DFT results

crystal; space group; system; experimental value; functional; remark; result
rock-salt MgSe; Fm-3m; Co substituting for Mg, 1 in 27; undoped MgSe (zincblende, F-43m): band gap 4.0 eV; DD-PBE0; doubtful; calculated largest gap near EF 2.468 eV
AlGa5N3P3; Cm; -; -; r2SCAN meta-GGA; -; "calculated largest gap near EF 0.442 eV; calculated E_gap (HOMO-LUMO) 0.442 eV"